{"formula": "LaFBr₂", "sg": "P6₃/mmc", "case": "[11-20] axis strained uniaxially by -0.75%", "xc": "rVV10", "remark": "without LO-TO splitting", "top zone-centre optical mode [1/cm]": 308}
{"formula": "Sr₂SCl₂", "sg": "R-3m", "case": "using the Sr₂SBr₂ cell parameters", "xc": "HSE06+D3", "remark": "without LO-TO splitting", "top zone-centre optical mode [1/cm]": 236}
{"formula": "CsKOsO4", "sg": "I-4", "xc": "r²SCAN", "remark": "without LO-TO splitting", "top zone-centre optical mode [1/cm]": 895}
{"formula": "WVP₂", "sg": "Pmc2₁", "xc": "GGA-PBEsol", "remark": "without LO-TO splitting", "top zone-centre optical mode [1/cm]": 433}
{"formula": "Mg₂SSe", "sg": "I-42d", "xc": "PET-OMAD-S (machine-learned potential)", "remark": "without LO-TO splitting", "top zone-centre optical mode [1/cm]": 328}
{"formula": "Hf₃Te₂", "sg": "I4/mmm", "case": "[100] axis strained uniaxially by +4.5%", "xc": "HSE06+D3(BJ)", "remark": "without LO-TO splitting", "top zone-centre optical mode [1/cm]": 183}
{"formula": "Ag₂CaSeTe", "sg": "P3m1", "xc": "r²SCAN", "remark": "without LO-TO splitting", "top zone-centre optical mode [1/cm]": 183}
{"formula": "Zn₂Hg₄S₃Se₃", "sg": "P3m1", "case": "-0.75% biaxial strain parallel to (0001)", "xc": "Stillinger-Weber (force field)", "remark": "without LO-TO splitting", "top zone-centre optical mode [1/cm]": 420}
{"formula": "SiSTe", "sg": "R-3m", "case": "-0.75% biaxial strain in the (0001) plane", "xc": "rVV10", "remark": "without LO-TO splitting", "top zone-centre optical mode [1/cm]": 403}
{"formula": "SrCa2Ga4", "sg": "Immm", "xc": "PET-OMAD-S (machine-learned potential)", "remark": "without LO-TO splitting", "top zone-centre optical mode [1/cm]": 201}
{"formula": "Ti₃S₂Se₄", "sg": "P-3m1", "xc": "rev-vdW-DF2", "remark": "without LO-TO splitting", "top zone-centre optical mode [1/cm]": 364}
{"formula": "SnPb₂Mg₂S₅", "sg": "R3m", "case": "[0001] axis strained uniaxially by -2.4%", "xc": "MACE-MPA-0 (machine-learned potential)", "remark": "without LO-TO splitting", "top zone-centre optical mode [1/cm]": 290}
{"formula": "In₅AlAs₃Bi₃", "sg": "P3m1", "xc": "r²SCAN", "remark": "without LO-TO splitting", "top zone-centre optical mode [1/cm]": 342}
{"formula": "HfMoN", "sg": "P4/nmm", "xc": "PET-MAD-S 1.6 (machine-learned potential)", "remark": "without LO-TO splitting", "top zone-centre optical mode [1/cm]": 592}
{"formula": "Zn₂MgSeTe₂", "sg": "Imm2", "xc": "GGA-PBEsol", "remark": "without LO-TO splitting", "top zone-centre optical mode [1/cm]": 271}
{"formula": "Pd₂PtZr", "sg": "P4/mmm", "xc": "vdW-DF2", "remark": "without LO-TO splitting", "top zone-centre optical mode [1/cm]": 167}